formula; space group; theory; mean nearest-neighbour (NN) distance of aluminum for a coordination number of 12 [Å]
Ni12AlAgCu2; P-1; DFT-r2SCAN; 2.503
Cu10Al3ZnGa2; Amm2; DFT-PBEsol; 2.651